Ca3Si8P8Cl6 (C2); r2SCAN+rVV10; D_calc: 2.20 g/cm³; cohesive energy of the solid: 4.35 eV per atom
HfCoCuAl (P3m1); r²SCAN; D_calc: 9.57 g/cm³; decomposition energy (negative if stable): 7 meV per atom; cohesive energy of the solid: 5.09 eV per atom; density of states at the Fermi level: 0.27 per eV per atom
Mg3PoSe2 (P63/mmc); r2SCAN+rVV10; D_calc: 5.32 g/cm³; decomposition energy (negative if stable): 64 meV per atom; cohesive energy of the solid: 3.38 eV per atom
KNi₂GeO₆ (Cmcm, orthorhombic); r2SCAN+rVV10; D_calc: 4.09 g/cm³; decomposition energy (negative if stable): 21 meV per atom; cohesive energy of the solid: 4.66 eV per atom; density of states at the Fermi level: 0.31 per eV per atom
CaMg5As4 (P-3m1); r2SCAN+rVV10; D_calc: 3.48 g/cm³; decomposition energy (negative if stable): 12 meV per atom; cohesive energy of the solid: 3.30 eV per atom
BaInO₂F (Pmma, orthorhombic); r²SCAN; D_calc: 6.56 g/cm³; decomposition energy (negative if stable): 74 meV per atom; cohesive energy of the solid: 4.90 eV per atom
CsFe2As2 (I4/mmm); r²SCAN; D_calc: 5.39 g/cm³; decomposition energy (negative if stable): -80 meV per atom; cohesive energy of the solid: 3.56 eV per atom
NpMoB₄ (Cmmm, orthorhombic); r²SCAN; D_calc: 9.75 g/cm³; cohesive energy of the solid: 6.36 eV per atom; density of states at the Fermi level: 0.26 per eV per atom
MnRhPtZn (F-43m); r²SCAN; D_calc: 12.40 g/cm³; cohesive energy of the solid: 4.54 eV per atom; density of states at the Fermi level: 0.367 per eV per atom
Hg₃AsTeBr (P3, trigonal); r2SCAN+rVV10; D_calc: 7.67 g/cm³; decomposition energy (negative if stable): 64 meV per atom; cohesive energy of the solid: 1.73 eV per atom
MgZn₂Se₃ (I4̄m2, tetragonal); r²SCAN; D_calc: 4.54 g/cm³; decomposition energy (negative if stable): 14 meV per atom; cohesive energy of the solid: 3.08 eV per atom
Nb₅Ni₂Os₁₁ (Cmmm, orthorhombic); r²SCAN; D_calc: 16.85 g/cm³; cohesive energy of the solid: 7.40 eV per atom; density of states at the Fermi level: 0.85 per eV per atom
Na₂Fe₂F₇ (Imma, orthorhombic); r2SCAN+U; D_calc: 3.37 g/cm³; decomposition energy (negative if stable): 16 meV per atom
CoThBr₆ (R3, rhombohedral); r2SCAN+U; D_calc: 4.66 g/cm³; decomposition energy (negative if stable): 38 meV per atom
Ba2HoTaO6 (I4/m); r²SCAN; D_calc: 7.94 g/cm³; decomposition energy (negative if stable): -89 meV per atom
chalcopyrite AgFeSe₂; r²SCAN; D_calc: 5.56 g/cm³; cohesive energy of the solid: 3.47 eV per atom